Crystal, Symmetry, Method, Result
Mg6MnFeO8, P4/mmm, r2SCAN+U, Bader partial charge averaged over Mg sites 1.75 e; Bader partial charge averaged over Mn sites 1.47 e; Bader partial charge averaged over Fe sites 1.39 e; Bader partial charge averaged over O sites -1.67 e
C5H8LiNO4, P212121, r2SCAN+rVV10, Bader partial charge averaged over Li sites 0.90 e; Bader partial charge averaged over C sites 0.72 e; Bader partial charge averaged over O sites -1.31 e; Bader partial charge averaged over N sites -1.32 e; Bader partial charge averaged over H sites 0.26 e
SrAl, R-3m, r2SCAN+rVV10, Bader partial charge averaged over Sr sites 0.92 e; Bader partial charge averaged over Al sites -0.92 e
Mg3Ir5Si2, P4/mbm, DFT-r2SCAN, Bader partial charge averaged over Mg sites 1.65 e; Bader partial charge averaged over Ir sites -1.65 e; Bader partial charge averaged over Si sites 1.66 e
Y2Pd3AgAl4, P-4m2, DFT-r2SCAN, Bader partial charge averaged over Y sites 1.75 e; Bader partial charge averaged over Pd sites -2.59 e; Bader partial charge averaged over Ag sites -1.32 e; Bader partial charge averaged over Al sites 1.39 e
orthorhombic CaHfO3, Pnma, DFT-r2SCAN, Bader partial charge averaged over Ca sites 1.60 e; Bader partial charge averaged over Hf sites 2.69 e; Bader partial charge averaged over O sites -1.43 e
C18H16N2O2, P-1, r2SCAN+rVV10, Bader partial charge averaged over C sites 0.16 e; Bader partial charge averaged over H sites 0.14 e; Bader partial charge averaged over O sites -1.23 e; Bader partial charge averaged over N sites -1.32 e
PtAuSb4, P21/c, DFT-r2SCAN, Bader partial charge averaged over Pt sites -0.87 e; Bader partial charge averaged over Au sites -0.67 e; Bader partial charge averaged over Sb sites 0.39 e
Mn5Si3, I4/mcm, DFT-r2SCAN, Bader partial charge averaged over Mn sites 0.39 e; Bader partial charge averaged over Si sites -0.65 e
Tl2Ra3O5Cl2, I4/mmm, DFT-r2SCAN, Bader partial charge averaged over Tl sites 1.50 e; Bader partial charge averaged over Ra sites 1.63 e; Bader partial charge averaged over O sites -1.25 e; Bader partial charge averaged over Cl sites -0.81 e
FrGdCdTe3, Cmcm, r2SCAN+rVV10, Bader partial charge averaged over Fr sites 0.79 e; Bader partial charge averaged over Gd sites 1.77 e; Bader partial charge averaged over Cd sites 0.48 e; Bader partial charge averaged over Te sites -1.01 e
Rb4Hg3F10, I4/mmm, DFT-r2SCAN, Bader partial charge averaged over Rb sites 0.91 e; Bader partial charge averaged over Hg sites 1.30 e; Bader partial charge averaged over F sites -0.76 e
Y5ON4, Immm, DFT-r2SCAN, Bader partial charge averaged over Y sites 1.91 e; Bader partial charge averaged over O sites -1.54 e; Bader partial charge averaged over N sites -2.00 e
NiCo3Cr8S16, R3m, DFT-r2SCAN, Bader partial charge averaged over Ni sites 0.84 e; Bader partial charge averaged over Co sites 0.95 e; Bader partial charge averaged over Cr sites 1.41 e; Bader partial charge averaged over S sites -0.94 e
Na5Cr(PO4)2F2, P-3, r2SCAN+U, Bader partial charge averaged over Na sites 0.89 e; Bader partial charge averaged over Cr sites 1.99 e; Bader partial charge averaged over P sites 3.87 e; Bader partial charge averaged over O sites -1.57 e; Bader partial charge averaged over F sites -0.80 e
LaPdPtSi, P4/nmm, DFT-r2SCAN, Bader partial charge averaged over La sites 1.64 e; Bader partial charge averaged over Pd sites -0.81 e; Bader partial charge averaged over Pt sites -1.38 e; Bader partial charge averaged over Si sites 0.56 e
Au7Ga, Fm-3m, DFT-r2SCAN, Bader partial charge averaged over Au sites -0.10 e; Bader partial charge averaged over Ga sites 0.69 e
PtC4N2H16Cl6, Immm, r2SCAN+rVV10, Bader partial charge averaged over N sites -1.10 e; Bader partial charge averaged over H sites 0.18 e; Bader partial charge averaged over Pt sites 1.08 e; Bader partial charge averaged over C sites 0.27 e; Bader partial charge averaged over Cl sites -0.46 e
LaIr3Pd2, P6/mmm, DFT-r2SCAN, Bader partial charge averaged over La sites 1.73 e; Bader partial charge averaged over Ir sites -0.41 e; Bader partial charge averaged over Pd sites -0.25 e
K3CeF7, Cm, DFT-r2SCAN, Bader partial charge averaged over K sites 0.90 e; Bader partial charge averaged over Ce sites 2.63 e; Bader partial charge averaged over F sites -0.76 e
Ag2CuSb, P4/mmm, DFT-r2SCAN, Bader partial charge averaged over Ag sites -0.03 e; Bader partial charge averaged over Cu sites 0.13 e; Bader partial charge averaged over Sb sites -0.07 e
InGa3Te4, P63mc, r2SCAN+rVV10, Bader partial charge averaged over In sites 0.59 e; Bader partial charge averaged over Ga sites 0.48 e; Bader partial charge averaged over Te sites -0.51 e
C12H8Eu2N4O14, C2/c, r2SCAN+rVV10, Bader partial charge averaged over Eu sites 2.24 e; Bader partial charge averaged over C sites 1.22 e; Bader partial charge averaged over O sites -1.27 e; Bader partial charge averaged over N sites -1.32 e; Bader partial charge averaged over H sites 0.49 e
In7Bi3, Cmmm, r2SCAN+rVV10, Bader partial charge averaged over In sites 0.10 e; Bader partial charge averaged over Bi sites -0.24 e